Relaxed structures from a DFT study of these cases:
- an O dangling bond (backed by one Si) with added F near the interface of SiO2 on Si(001)
- an O dangling bond (backed by one Si) near the interface of SiO2 on Si(001)

They can include metastable forms and reference structures, such as a clean host or a free molecule. Learned potentials proposed many of the starting structures, and made any amorphous part.

A periodic cell (FH5O86Si166, charge -1, net moment 1 μB), relaxed in r2SCAN:
258
Lattice="12.1738 0 0 0 12.1738 0 -0.3008 0.1299 29.8115" pbc="T T T"
O 0.966 8.334 0.009
O 5.968 6.072 0.107
Si 9.362 11.256 0.102
O 3.822 1.394 0.211
Si 2.465 8.951 0.399
Si 2.27 0.93 0.531
O 10.422 10.098 0.475
Si 4.477 5.554 0.635
Si 11.725 7.682 0.63
Si 7.119 10.568 0.624
Si 5.301 1.933 0.688
Si 11.913 3.915 0.729
Si 7.459 6.617 0.668
Si 9.564 3.29 0.891
O 9.877 0.309 1.012
Si 2.33 10.987 1.675
Si 3.52 7.344 1.824
Si 6.121 0.087 1.917
Si 1.122 2.438 1.944
Si 7.206 8.591 1.929
Si 10.909 9.439 1.92
Si 8.416 4.97 2.035
Si 12.104 5.874 1.981
Si 4.826 3.741 2.068
Si 9.666 1.4 2.216
Si 4.18 11.567 3.142
Si 5.328 8.013 3.239
Si 0.52 10.423 3.16
Si 2.924 3.144 3.314
Si 1.767 6.645 3.259
Si 9.041 9.099 3.328
Si 7.808 0.694 3.432
Si 11.587 1.787 3.445
Si 6.646 4.288 3.41
Si 10.251 5.559 3.385
Si 1.127 8.555 4.542
Si 3.549 1.224 4.561
Si 5.995 6.184 4.642
Si 4.755 9.81 4.627
Si 10.88 3.683 4.692
Si 2.368 4.921 4.722
Si 8.444 10.967 4.668
Si -0.044 12.114 4.721
Si 7.207 2.486 4.789
Si 9.655 7.349 4.758
Si 1.783 0.613 6.018
Si 5.334 1.839 6.022
Si 0.524 4.309 6.047
Si 4.204 5.534 6.04
Si 11.525 7.976 6.019
Si 2.933 9.162 5.972
Si 6.597 10.374 6.012
Si 10.265 11.561 6.045
Si 9.068 3.077 6.078
Si 7.804 6.741 6.059
Si 9.673 1.233 7.398
Si 1.146 2.458 7.37
Si 4.779 3.681 7.384
Si 8.432 4.908 7.413
Si -0.07 6.14 7.392
Si 3.569 7.359 7.38
Si 7.207 8.565 7.411
Si 10.881 9.761 7.419
Si 2.36 10.97 7.383
Si 5.987 12.199 7.381
Si 7.826 0.643 8.735
Si 11.497 1.86 8.746
Si 2.958 3.082 8.744
Si 6.603 4.277 8.76
Si 10.273 5.526 8.751
Si 1.755 6.73 8.751
Si 5.39 7.944 8.77
Si 9.045 9.149 8.774
Si 0.532 10.397 8.76
Si 4.174 11.577 8.752
Si -0.074 0.056 10.121
Si 3.563 1.249 10.098
Si 7.236 2.463 10.116
Si 10.9 3.696 10.109
Si 2.373 4.903 10.117
Si 5.989 6.099 10.136
Si 9.639 7.309 10.138
Si 1.124 8.553 10.098
Si 4.787 9.77 10.123
Si 8.437 11.003 10.104
Si 5.396 1.85 11.449
Si 2.949 9.142 11.449
Si 1.746 0.663 11.489
Si 9.066 3.106 11.471
Si 0.567 4.28 11.479
Si 4.171 5.5 11.524
Si 7.818 6.683 11.512
Si 11.479 7.929 11.464
Si 6.614 10.4 11.468
Si 10.259 11.63 11.462
Si 6 0.055 12.835
Si 9.682 1.302 12.83
Si -0.034 6.105 12.82
Si 7.194 8.553 12.796
Si 10.831 9.77 12.775
Si 2.333 10.964 12.778
Si 1.185 2.485 12.9
Si 4.811 3.642 12.853
Si 8.449 4.868 12.923
Si 3.532 7.352 12.861
Si 8.995 9.196 14.136
Si 0.499 10.323 14.099
Si 4.146 11.558 14.139
Si 7.833 0.751 14.173
Si 11.495 1.908 14.227
Si 10.355 5.515 14.199
Si 5.377 7.984 14.17
Si 3.053 3.015 14.289
Si 6.583 4.229 14.284
Si 1.738 6.698 14.26
Si -0.1 12.152 15.428
Si 5.979 6.168 15.492
Si 9.73 7.404 15.458
Si 8.374 11.067 15.451
Si 3.595 1.108 15.634
Si 2.513 4.892 15.606
Si 1.047 8.545 15.571
Si 4.779 9.789 15.556
Si 10.927 3.721 15.654
Si 7.154 2.397 15.759
Si 7.941 6.601 16.664
Si 10.288 11.427 16.741
Si 1.778 0.109 16.813
Si 2.833 9.354 16.82
Si 6.444 10.933 16.795
Si 8.891 3.563 16.908
Si 0.692 4.339 16.941
Si 11.264 8.444 16.933
Si 5.54 1.058 17.015
Si 4.311 5.58 17.019
O 8.284 5.071 17.134
O 10.737 9.946 17.27
O 2.334 10.829 17.314
O 0.435 5.801 17.591
H 4.806 4.34 17.692
H 10.044 0.144 17.906
O 7.836 7.636 17.917
O 3.071 8.412 18.135
O 1.261 0.77 18.205
O 1.037 3.349 18.191
O 6.895 10.169 18.186
O 9.222 3.112 18.443
O 11.36 7.821 18.426
Si 4.132 7.299 18.667
Si 7.018 8.682 18.836
Si 11.778 6.33 18.893
O 10.425 5.44 18.955
O 5.521 8.098 18.955
Si 1.576 2.098 19.058
Si 4.604 1.358 19.223
O 3.189 2.193 19.242
Si 9.682 4.169 19.606
O 4.34 12.028 19.802
O 3.725 6.643 20.09
O 5.612 2.16 20.205
O 0.474 6.229 20.205
O 7.826 8.814 20.221
O 8.409 4.696 20.421
O 0.773 1.975 20.454
O 10.737 3.402 20.517
H 2.152 10.99 20.581
F 1.149 8.518 20.707
O 6.063 5.751 20.794
Si 3.475 11.38 21.049
O 10.578 0.858 21.125
O 7.982 1.457 21.068
Si 11.522 2.187 21.193
O 8.709 11.133 21.152
Si 4.659 6.353 21.392
Si 6.553 2.057 21.52
Si 7.269 4.97 21.516
Si 9.098 0.436 21.648
Si 0.767 7.15 21.566
Si 8.146 9.67 21.562
O 4.262 10.122 21.684
O 6.763 3.543 22.112
O 11.473 7.733 22.078
O 3.352 0.355 22.193
O 5.085 7.69 22.188
O 4.07 5.16 22.301
O 2.205 7.334 22.376
O 6.757 9.781 22.371
O 9.248 9 22.506
O 0.674 5.699 22.594
Si 5.249 9.238 22.591
O 5.851 1.12 22.653
O 11.758 2.608 22.733
O 7.792 5.876 22.757
Si 4.32 1.139 23.215
O 3.831 2.668 23.234
O 9.938 4.532 23.19
Si 10.486 8.231 23.2
O 9.019 0.562 23.264
Si 3.847 4.233 23.593
Si 11.004 3.512 23.849
Si 8.981 5.666 23.835
Si 1.035 5.363 24.103
O 9.813 7.023 24.076
O 4.974 9.417 24.192
O 2.444 4.588 24.282
O 11.287 9.178 24.264
O 11.277 0.221 24.475
Si 9.84 0.947 24.591
O 4.238 0.421 24.678
O -0.086 4.327 24.713
O 5.021 4.482 24.701
O 10.111 2.525 24.777
O 1.06 6.672 25.05
O 1.68 11.984 24.97
O 4.808 7.035 25.131
O 8.393 5.151 25.252
Si 5.423 8.493 25.444
O 7.051 8.488 25.616
Si 0.204 12.154 25.616
Si 3.076 12.264 25.754
O 9.034 0.45 25.884
Si 4.935 5.605 25.858
Si 11.167 9.388 25.863
O 9.572 9.44 26.131
O -0.261 10.765 26.342
Si 1.083 7.374 26.482
O 2.237 8.516 26.509
O 0.305 1.323 26.567
Si 8.054 9.267 26.626
O 2.905 1.39 26.723
Si 7.752 5.082 26.719
O 11.843 8.155 26.69
O 3.297 11.001 26.737
O 3.673 5.264 26.791
O 6.272 5.725 26.755
O 7.431 10.754 26.829
O 4.803 8.962 26.874
O 7.485 3.552 27.168
Si 3.308 9.468 27.244
Si 8.262 12.097 27.174
Si 1.554 1.932 27.444
O 1.745 3.549 27.62
O 1.368 6.216 27.611
O 7.259 1.037 27.764
Si 2.46 5.015 27.81
O 8.725 5.88 27.755
O 8.145 8.478 28.038
Si 7.288 2.526 28.389
O 9.315 11.739 28.353
Si 8.727 7.154 28.783
O 3.02 9.378 28.844
O 1.275 1.215 28.879
H -0.162 4.284 29.132
O 5.896 2.633 29.235
H 6.023 10.482 29.198
O 8.559 2.799 29.348
O 3.139 5.152 29.287
O 10.254 7.425 29.33

A periodic cell (FH5O86Si166), relaxed in HSE06:
258
Lattice="12.1738 0 0 0 12.1738 0 -0.3008 0.1299 29.8115" pbc="T T T"
O 0.97 8.328 0.03
O 5.984 6.08 0.131
Si 9.373 11.262 0.133
O 3.823 1.377 0.253
Si 2.465 8.953 0.411
O 10.435 10.113 0.512
Si 2.271 0.923 0.567
Si 5.301 1.914 0.727
Si 4.495 5.559 0.651
Si 7.47 6.626 0.695
Si 11.73 7.684 0.655
Si 7.132 10.572 0.657
Si 11.914 3.912 0.766
Si 9.567 3.295 0.926
O 9.873 0.328 1.024
Si 2.332 10.98 1.7
Si 3.526 7.346 1.834
Si 10.918 9.439 1.946
Si 6.124 0.077 1.953
Si 1.123 2.436 1.972
Si 12.107 5.876 2.006
Si 7.213 8.595 1.956
Si 4.829 3.74 2.081
Si 8.422 4.977 2.061
Si 9.666 1.403 2.24
Si 0.528 10.417 3.183
Si 4.181 11.559 3.164
Si 2.928 3.146 3.329
Si 1.775 6.646 3.272
Si 5.331 8.014 3.254
Si 6.648 4.289 3.425
Si 10.256 5.562 3.407
Si 9.049 9.096 3.35
Si 7.812 0.691 3.457
Si 11.59 1.783 3.465
Si 3.553 1.223 4.571
Si 1.135 8.551 4.557
Si 4.758 9.805 4.644
Si 10.883 3.682 4.703
Si 2.372 4.922 4.733
Si 5.997 6.184 4.652
Si 8.449 10.963 4.686
Si -0.041 12.11 4.736
Si 7.21 2.487 4.802
Si 9.659 7.348 4.778
Si 1.787 0.614 6.025
Si 5.336 1.838 6.029
Si 4.208 5.534 6.048
Si 11.531 7.976 6.03
Si 2.936 9.159 5.984
Si 6.6 10.371 6.022
Si 9.071 3.078 6.086
Si 0.527 4.31 6.053
Si 7.804 6.741 6.068
Si 10.268 11.559 6.058
Si 9.674 1.234 7.402
Si 1.148 2.459 7.371
Si 4.781 3.68 7.386
Si 8.433 4.908 7.418
Si -0.068 6.139 7.396
Si 3.572 7.357 7.386
Si 7.209 8.563 7.417
Si 10.884 9.759 7.426
Si 2.362 10.97 7.386
Si 5.99 12.199 7.383
Si 7.826 0.644 8.734
Si 11.499 1.863 8.742
Si 2.96 3.083 8.741
Si 10.274 5.527 8.749
Si 4.176 11.578 8.749
Si 6.604 4.276 8.758
Si 1.757 6.729 8.751
Si 5.393 7.943 8.772
Si 9.046 9.149 8.774
Si 0.535 10.4 8.76
Si -0.073 0.06 10.114
Si 3.564 1.25 10.09
Si 7.236 2.463 10.112
Si 10.901 3.697 10.103
Si 2.375 4.902 10.11
Si 5.99 6.096 10.131
Si 9.64 7.309 10.133
Si 1.125 8.553 10.091
Si 4.788 9.771 10.116
Si 8.438 11.003 10.098
Si 5.394 1.85 11.44
Si 2.95 9.142 11.437
Si 1.747 0.667 11.476
Si 9.066 3.107 11.46
Si 0.569 4.28 11.467
Si 4.172 5.498 11.515
Si 7.819 6.68 11.503
Si 11.48 7.931 11.452
Si 6.613 10.403 11.456
Si 10.261 11.634 11.45
Si 6 0.057 12.821
Si 9.683 1.303 12.816
Si 4.806 3.64 12.842
Si -0.034 6.106 12.8
Si 3.533 7.351 12.844
Si 7.191 8.554 12.775
Si 10.833 9.774 12.757
Si 2.333 10.967 12.758
Si 1.187 2.487 12.886
Si 8.448 4.866 12.91
Si 5.376 7.984 14.148
Si 8.99 9.206 14.105
Si 0.501 10.329 14.077
Si 4.141 11.561 14.116
Si 7.832 0.755 14.155
Si 11.498 1.907 14.206
Si 10.358 5.514 14.176
Si 1.736 6.699 14.236
Si 3.049 3.017 14.279
Si 6.58 4.226 14.266
Si 9.719 7.409 15.416
Si 8.371 11.071 15.426
Si -0.097 12.155 15.409
Si 5.976 6.165 15.466
Si 1.055 8.55 15.541
Si 4.774 9.79 15.526
Si 3.592 1.104 15.615
Si 10.928 3.719 15.63
Si 2.504 4.899 15.589
Si 7.151 2.399 15.74
Si 7.939 6.601 16.627
Si 10.285 11.434 16.709
Si 1.781 0.099 16.796
Si 2.838 9.351 16.8
Si 6.436 10.933 16.757
Si 8.89 3.568 16.878
Si 0.692 4.321 16.924
Si 11.255 8.46 16.866
Si 5.538 1.052 16.985
Si 4.31 5.577 16.991
O 8.301 5.08 17.109
O 10.741 9.953 17.235
O 2.333 10.819 17.301
O 0.411 5.762 17.626
H 4.797 4.342 17.675
H 10.043 0.14 17.883
O 7.831 7.637 17.88
O 3.078 8.409 18.124
O 1.273 0.754 18.196
O 1.064 3.331 18.167
O 6.865 10.158 18.151
O 9.221 3.126 18.421
O 11.348 7.838 18.374
Si 4.138 7.287 18.642
Si 11.708 6.349 18.84
Si 7.012 8.678 18.793
Si 1.592 2.082 19.039
O 10.374 5.475 19.011
O 5.529 8.067 18.955
Si 4.625 1.351 19.201
O 3.201 2.173 19.242
Si 9.658 4.156 19.6
O 4.377 12.032 19.817
O 3.726 6.641 20.082
O 5.641 2.145 20.184
O 0.408 6.358 20.188
O 7.83 8.822 20.175
O 0.774 1.983 20.434
O 8.396 4.651 20.449
O 10.743 3.406 20.493
H 2.149 11.11 20.547
O 6.064 5.725 20.833
O 10.587 0.863 21.137
O 8.002 1.457 21.089
F 1.509 8.934 21.122
O 8.716 11.135 21.119
Si 3.478 11.429 21.051
Si 11.527 2.19 21.175
Si 4.672 6.359 21.373
Si 6.555 2.026 21.512
Si 7.262 4.923 21.542
Si 8.107 9.691 21.508
Si 9.11 0.424 21.651
Si 0.462 6.843 21.705
O 4.193 10.141 21.709
O 1.767 7.845 21.992
O 6.736 3.508 22.124
O 11.276 7.595 22.072
O 3.348 0.39 22.201
O 5.019 7.713 22.171
O 3.979 5.254 22.33
O 6.708 9.805 22.29
O 9.18 9.017 22.492
O 5.862 1.077 22.636
Si 5.216 9.26 22.576
O 11.764 2.645 22.709
O 0.774 5.601 22.662
O 7.777 5.813 22.793
Si 4.341 1.148 23.213
O 3.919 2.698 23.18
O 9.995 4.593 23.229
Si 10.352 8.226 23.231
O 9.034 0.496 23.268
Si 3.886 4.243 23.584
Si 10.995 3.491 23.853
Si 8.95 5.639 23.886
O 9.7 7.045 24.126
Si 1.078 5.254 24.211
O 11.261 9.14 24.215
O 4.993 9.417 24.182
O 2.469 4.483 24.312
O 11.297 0.246 24.48
Si 9.837 0.918 24.593
O 4.24 0.459 24.683
O 10.068 2.509 24.729
O 5.053 4.53 24.673
O -0.081 4.263 24.757
O 1.125 6.633 25.03
O 1.693 12.008 24.962
O 4.809 7.057 25.154
O 8.404 5.091 25.293
Si 5.435 8.514 25.453
O 7.058 8.508 25.621
Si 0.223 12.157 25.617
Si 11.177 9.369 25.828
Si 3.083 12.279 25.759
O 9.06 0.437 25.9
Si 4.954 5.62 25.865
O 9.59 9.42 26.109
O -0.239 10.737 26.285
Si 1.121 7.359 26.472
O 2.262 8.504 26.495
O 0.322 1.3 26.595
O 11.871 8.125 26.617
Si 8.075 9.265 26.635
O 2.913 1.387 26.741
O 3.287 10.999 26.718
Si 7.755 5.067 26.764
O 3.691 5.234 26.774
O 6.29 5.739 26.75
O 7.468 10.752 26.842
O 4.808 8.991 26.872
O 7.454 3.553 27.216
Si 3.31 9.477 27.249
Si 8.29 12.096 27.201
Si 1.567 1.92 27.475
O 1.763 3.541 27.631
O 1.396 6.194 27.581
O 7.291 1.04 27.777
Si 2.492 4.999 27.818
O 8.73 5.873 27.78
O 8.175 8.464 28.031
Si 7.293 2.515 28.432
O 9.333 11.732 28.379
Si 8.741 7.151 28.807
O 3 9.384 28.837
O 1.289 1.214 28.906
H -0.163 4.277 29.167
H 6.042 10.486 29.228
O 5.901 2.59 29.269
O 3.172 5.168 29.279
O 10.265 7.425 29.346
O 8.561 2.815 29.377

A periodic cell (FH5O86Si166, charge -1, net moment 1 μB), relaxed in HSE06:
258
Lattice="12.1738 0 0 0 12.1738 0 -0.3008 0.1299 29.8115" pbc="T T T"
O 0.963 8.336 0.042
O 5.973 6.082 0.138
Si 9.368 11.269 0.126
O 3.826 1.381 0.254
Si 2.461 8.957 0.413
O 10.43 10.122 0.512
Si 2.273 0.928 0.562
Si 4.48 5.56 0.644
Si 5.305 1.926 0.715
Si 7.461 6.625 0.693
Si 11.719 7.689 0.653
Si 7.128 10.573 0.653
Si 11.91 3.917 0.768
Si 9.563 3.301 0.929
O 9.864 0.331 1.027
Si 2.331 10.986 1.7
Si 3.519 7.348 1.835
Si 6.123 0.084 1.946
Si 10.911 9.445 1.944
Si 1.122 2.439 1.971
Si 12.101 5.882 2.005
Si 7.208 8.597 1.953
Si 4.825 3.745 2.078
Si 8.416 4.981 2.064
Si 9.662 1.407 2.241
Si 0.524 10.422 3.182
Si 4.181 11.565 3.161
Si 2.926 3.148 3.328
Si 1.769 6.649 3.273
Si 5.325 8.016 3.253
Si 9.043 9.1 3.349
Si 6.642 4.292 3.425
Si 10.251 5.566 3.408
Si 7.808 0.695 3.456
Si 11.588 1.785 3.463
Si 3.55 1.226 4.571
Si 1.131 8.555 4.557
Si 4.755 9.81 4.642
Si 10.881 3.684 4.702
Si 2.369 4.925 4.733
Si 5.994 6.188 4.652
Si 8.445 10.967 4.686
Si -0.044 12.113 4.737
Si 7.205 2.49 4.802
Si 9.656 7.353 4.777
Si 1.785 0.616 6.026
Si 5.333 1.84 6.03
Si 4.205 5.537 6.049
Si 11.528 7.979 6.031
Si 2.934 9.163 5.984
Si 6.597 10.374 6.022
Si 9.068 3.08 6.086
Si 0.525 4.312 6.053
Si 7.802 6.744 6.068
Si 10.265 11.562 6.058
Si 9.672 1.236 7.402
Si 1.146 2.461 7.372
Si 4.778 3.683 7.388
Si 8.432 4.911 7.417
Si -0.069 6.141 7.396
Si 3.57 7.36 7.387
Si 7.207 8.566 7.417
Si 10.882 9.762 7.427
Si 2.36 10.973 7.388
Si 5.987 12.202 7.385
Si 7.825 0.645 8.735
Si 11.497 1.864 8.744
Si 2.958 3.084 8.743
Si 6.603 4.279 8.759
Si 10.273 5.528 8.75
Si 1.755 6.731 8.752
Si 5.391 7.945 8.773
Si 9.045 9.15 8.776
Si 0.533 10.401 8.762
Si 4.174 11.58 8.752
Si -0.074 0.061 10.117
Si 3.563 1.252 10.094
Si 7.236 2.465 10.112
Si 10.9 3.698 10.105
Si 2.373 4.904 10.113
Si 5.989 6.098 10.132
Si 9.639 7.309 10.134
Si 1.124 8.554 10.093
Si 4.787 9.773 10.119
Si 8.438 11.005 10.099
Si 5.396 1.853 11.442
Si 2.949 9.143 11.439
Si 1.745 0.667 11.481
Si 9.066 3.108 11.462
Si 0.568 4.28 11.471
Si 4.172 5.5 11.516
Si 7.818 6.681 11.505
Si 11.479 7.93 11.455
Si 6.614 10.404 11.459
Si 10.259 11.635 11.454
Si 6.002 0.059 12.823
Si 9.681 1.305 12.82
Si 4.809 3.643 12.844
Si -0.034 6.106 12.805
Si 3.532 7.352 12.846
Si 7.194 8.555 12.778
Si 10.832 9.773 12.76
Si 2.331 10.966 12.763
Si 1.185 2.487 12.891
Si 8.448 4.866 12.913
Si 5.378 7.986 14.148
Si 8.994 9.202 14.111
Si 0.499 10.323 14.082
Si 4.144 11.562 14.116
Si 7.832 0.757 14.161
Si 11.494 1.909 14.214
Si 10.355 5.514 14.18
Si 1.738 6.698 14.24
Si 3.052 3.018 14.278
Si 6.581 4.228 14.272
Si 9.728 7.408 15.425
Si 8.376 11.07 15.428
Si -0.1 12.151 15.409
Si 5.979 6.171 15.469
Si 1.051 8.544 15.549
Si 4.778 9.793 15.524
Si 3.594 1.106 15.614
Si 10.926 3.724 15.638
Si 2.509 4.897 15.59
Si 7.148 2.398 15.749
Si 7.942 6.609 16.633
Si 10.29 11.419 16.719
Si 1.781 0.103 16.79
Si 2.84 9.352 16.793
Si 6.441 10.934 16.761
Si 8.887 3.572 16.887
Si 0.693 4.334 16.928
Si 11.264 8.436 16.898
Si 5.532 1.048 16.998
Si 4.313 5.58 16.992
O 8.286 5.08 17.096
O 10.742 9.937 17.232
O 2.34 10.824 17.282
O 0.435 5.784 17.597
H 4.806 4.338 17.656
H 10.048 0.126 17.89
O 7.844 7.649 17.88
O 3.091 8.407 18.101
O 6.885 10.168 18.149
O 1.268 0.757 18.183
O 1.051 3.327 18.156
O 9.206 3.127 18.424
O 11.35 7.81 18.386
Si 4.147 7.295 18.641
Si 7.024 8.687 18.803
Si 11.77 6.332 18.881
O 5.536 8.087 18.924
Si 1.578 2.084 19.037
O 10.42 5.441 18.954
Si 4.596 1.331 19.217
O 3.189 2.177 19.229
Si 9.676 4.169 19.594
O 4.312 12.012 19.809
O 3.747 6.643 20.066
O 5.619 2.116 20.191
O 0.457 6.256 20.198
O 7.83 8.831 20.186
O 0.764 1.967 20.426
O 8.416 4.692 20.425
O 10.73 3.383 20.487
H 2.131 10.983 20.616
F 1.075 8.553 20.703
O 6.076 5.751 20.796
O 10.576 0.853 21.127
O 7.978 1.431 21.087
Si 3.459 11.377 21.069
Si 11.519 2.18 21.174
O 8.723 11.123 21.16
Si 4.67 6.354 21.374
Si 6.547 2.034 21.515
Si 7.27 4.954 21.515
Si 8.139 9.665 21.542
Si 0.737 7.176 21.559
Si 9.105 0.424 21.661
O 4.245 10.123 21.708
O 6.752 3.526 22.084
O 11.444 7.728 22.088
O 3.347 0.357 22.206
O 5.077 7.689 22.178
O 4.061 5.169 22.277
O 2.186 7.398 22.348
O 6.743 9.779 22.335
O 9.216 8.978 22.496
O 0.685 5.73 22.582
Si 5.245 9.233 22.589
O 5.841 1.119 22.66
O 11.757 2.616 22.708
O 7.78 5.837 22.774
Si 4.313 1.147 23.222
O 3.834 2.678 23.224
O 9.94 4.531 23.196
Si 10.454 8.225 23.203
O 9.037 0.55 23.276
Si 3.847 4.244 23.571
Si 11.014 3.511 23.834
Si 8.975 5.649 23.847
Si 1.041 5.373 24.081
O 9.783 7.018 24.077
O 4.998 9.404 24.193
O 2.446 4.598 24.255
O 11.246 9.176 24.266
O 11.288 0.226 24.497
Si 9.851 0.948 24.601
O 4.228 0.443 24.691
O -0.073 4.33 24.686
O 5.019 4.503 24.674
O 10.129 2.524 24.767
O 1.076 6.67 25.042
O 1.68 11.991 24.988
O 4.807 7.043 25.163
O 8.408 5.135 25.272
Si 5.426 8.499 25.462
Si 0.208 12.148 25.638
O 7.049 8.501 25.651
Si 3.074 12.273 25.77
O 9.047 0.464 25.9
Si 4.936 5.597 25.855
Si 11.163 9.377 25.865
O 9.577 9.427 26.166
O -0.259 10.75 26.34
Si 1.095 7.367 26.474
O 2.24 8.515 26.52
O 0.311 1.303 26.604
O 2.905 1.389 26.748
Si 7.758 5.08 26.734
O 6.275 5.707 26.745
O 11.853 8.143 26.676
Si 8.058 9.274 26.656
O 3.291 11.005 26.744
O 3.684 5.225 26.786
O 7.452 10.766 26.85
O 4.796 8.98 26.881
O 7.494 3.558 27.203
Si 8.282 12.109 27.193
Si 3.301 9.475 27.255
Si 1.557 1.926 27.472
O 1.748 3.543 27.645
O 1.387 6.207 27.596
O 7.284 1.048 27.786
Si 2.472 5.006 27.812
O 8.714 5.896 27.768
O 8.141 8.487 28.068
Si 7.298 2.53 28.42
O 9.325 11.745 28.377
Si 8.724 7.161 28.804
O 1.285 1.218 28.91
O 3.005 9.388 28.853
H -0.17 4.279 29.169
H 6.031 10.489 29.23
O 5.904 2.613 29.262
O 3.155 5.169 29.284
O 8.557 2.821 29.385
O 10.247 7.43 29.357
